Calculated properties

LDA predicts that Ca3ZnO (Pm-3m) has a density of states within about 0.2 eV of the Fermi level of 0.694 states/eV per atom and an elastic constant C44 of 41.51 GPa. PBEsol+U gives CuMg3O4 (R-3m) a density of states within about 0.2 eV of the Fermi level of 0.486 states/eV per atom, a spin polarisation near the Fermi level of -100 % and a largest spin moment on one atom of 0.550 μB. r2SCAN predicts that LiYbAu2P2 (P-3m1) (remark: doubtful: two programs disagree under PBEsol) has a density of states within about 0.2 eV of the Fermi level of 1.735 states/eV per atom. AM05 gives IrCu4Al2 (R-3m) a density of states within about 0.2 eV of the Fermi level of 0.355 states/eV per atom. N12 gives Ta5W4Ru (P4/mmm) a density of states within about 0.2 eV of the Fermi level of 0.515 states/eV per atom. mBEEF predicts that Hf2FeN (R-3m) has a density of states within about 0.2 eV of the Fermi level of 0.475 states/eV per atom, a mean Fermi velocity of 3.227 10⁵ m/s, a spin polarisation near the Fermi level of 35.09 % and a largest spin moment on one atom of 2.002 μB. BEEF-vdW predicts that BiP (R-3m) (at 0.5 GPa) has a density of states within about 0.2 eV of the Fermi level of 0.092 states/eV per atom. PBEsol predicts that Pd5AuIn4 (P4/mmm) (+2% biaxial strain in the (100) plane) has a density of states within about 0.2 eV of the Fermi level of 0.352 states/eV per atom, an energy relative to the unstrained cell of 2.434 meV/atom and a mean in-plane stress, positive in tension of 1.490 GPa. HSE12 gives IrCo5Al2 (Amm2) a density of states within about 0.2 eV of the Fermi level of 0.149 states/eV per atom, a spin polarisation near the Fermi level of 26.83 % and a largest spin moment on one atom of 2.209 μB. PBEsol gives Rh5MgAl4 (P4/mmm) a density of states within about 0.2 eV of the Fermi level of 0.182 states/eV per atom, a shear modulus (Hill average) of 110.8 GPa, a Young's modulus (Hill average) of 277.7 GPa, an elastic constant C11 of 341.0 GPa, an elastic constant C12 of 119.4 GPa and an elastic constant C13 of 113.2 GPa. r2SCAN predicts that Ir4Au5 (I4/mmm) (fixed Ir4Pd5 cell) has a density of states within about 0.2 eV of the Fermi level of 0.671 states/eV per atom. HSE06 gives vanadium tetraphosphide (C2/c) a density of states within about 0.2 eV of the Fermi level of 0.286 states/eV per atom. HSE06 predicts that In2Zr2Se3S3 (Pm) (+1% isotropic strain within the (001) plane) has a density of states within about 0.2 eV of the Fermi level of 0.427 states/eV per atom, an energy relative to the unstrained cell of 1.259 meV/atom and a mean in-plane stress, positive in tension of 0.806 GPa. PBEsol predicts that Pd2AuTe6 (P-31m) (-1.2% isotropic strain within the (0001) plane) (remark: doubtful) has a density of states within about 0.2 eV of the Fermi level of 0.506 states/eV per atom. PBEsol gives NiRu2Ge2 (P4/mbm) (at 5 GPa) a density of states within about 0.2 eV of the Fermi level of 0.797 states/eV per atom. rev-vdW-DF2 gives vanadium disulfide (Fmm2) a density of states within about 0.2 eV of the Fermi level of 0.636 states/eV per atom, a mean Fermi velocity of 1.948 10⁵ m/s, a spin polarisation near the Fermi level of -36.19 % and a largest spin moment on one atom of 0.658 μB. MS2 gives Cu2PbAs2 (I-42d) a density of states within about 0.2 eV of the Fermi level of 0.333 states/eV per atom. HSE06 predicts that CeRuSbO (P4/nmm) (fixed CeRuAsO cell) has a density of states within about 0.2 eV of the Fermi level of 0.197 states/eV per atom, a spin polarisation near the Fermi level of -3.26 % and a largest spin moment on one atom of 0.879 μB. r2SCAN predicts that V3Cr3RhGa (R3) (on the lattice of V3Mo3RhGa) (remark: doubtful) has a density of states within about 0.2 eV of the Fermi level of 0.690 states/eV per atom, a spin polarisation near the Fermi level of -28.24 % and a largest spin moment on one atom of 2.713 μB. PBEsol predicts that Ni3CuAl6 (P3m1) (applied [1-100]–[0001] shear of +2.25%) has a density of states within about 0.2 eV of the Fermi level of 0.235 states/eV per atom, an energy relative to the unstrained cell of 1.983 meV/atom and a shear stress of 2.047 GPa. LDA predicts that CoAl2 (Fm-3m) has a density of states within about 0.2 eV of the Fermi level of 0.608 states/eV per atom, a mean Fermi velocity of 5.828 10⁵ m/s, a shear modulus (Hill average) of 55.35 GPa, a Young's modulus (Hill average) of 145.8 GPa, an elastic constant C11 of 216.3 GPa and an elastic constant C12 of 90.55 GPa. r2SCAN gives HfPd3Si4 (Pm) a density of states within about 0.2 eV of the Fermi level of 0.310 states/eV per atom. HSE06 predicts that BaAg2Ge2 (I4/mmm) has a density of states within about 0.2 eV of the Fermi level of 0.309 states/eV per atom. LDA gives AlCoSe3 (Cmc2_1) (fixed FeCoSe3 cell) a density of states within about 0.2 eV of the Fermi level of 0.373 states/eV per atom. LDA predicts that Zr2VN3 (Immm) (uniaxial strain ∥ [100]: +1%, transverse dimensions constant) has a density of states within about 0.2 eV of the Fermi level of 0.541 states/eV per atom, a spin polarisation near the Fermi level of 29.90 % and a largest spin moment on one atom of 1.258 μB. LDA gives MgTiPd4 (Cmmm) (fixed MgTiAu4 cell) a density of states within about 0.2 eV of the Fermi level of 0.716 states/eV per atom. HSEsol gives W2Ru7Co (P3m1) a density of states within about 0.2 eV of the Fermi level of 0.596 states/eV per atom, a spin polarisation near the Fermi level of -0.65 % and a largest spin moment on one atom of 1.988 μB. SCAN gives Ba3BiO (Pm-3m) (-1% biaxial strain in the (111) plane) a density of states within about 0.2 eV of the Fermi level of 0.510 states/eV per atom. HSE06 gives Zr3TiBi4 (P3m1) a density of states within about 0.2 eV of the Fermi level of 0.437 states/eV per atom, a shear modulus (Hill average) of 39.30 GPa, a Young's modulus (Hill average) of 103.0 GPa, an elastic constant C11 of 116.5 GPa, an elastic constant C12 of 70.12 GPa and an elastic constant C13 of 79.84 GPa. HSE06 gives Nb3Mo5 (P4/mmm) a density of states within about 0.2 eV of the Fermi level of 0.385 states/eV per atom, a shear modulus (Hill average) of 110.0 GPa, a Young's modulus (Hill average) of 287.6 GPa, an elastic constant C11 of 468.4 GPa, an elastic constant C12 of 134.5 GPa and an elastic constant C13 of 147.7 GPa. HSE06 predicts that SrFe2Se6 (P-31m) (remark: doubtful: the cell's symmetry or starting geometry may have kept it from a lower structure) has a density of states within about 0.2 eV of the Fermi level of 0.204 states/eV per atom, a spin polarisation near the Fermi level of -32.50 % and a largest spin moment on one atom of 2.642 μB. AM05 predicts that diyttrium carbide electride (R-3m) (applied [0001]–[11-20] shear of +5.4%) has a density of states within about 0.2 eV of the Fermi level of 0.912 states/eV per atom, a mean Fermi velocity of 2.300 10⁵ m/s, an energy relative to the unstrained cell of 2.255 meV/atom and a shear stress of 0.623 GPa.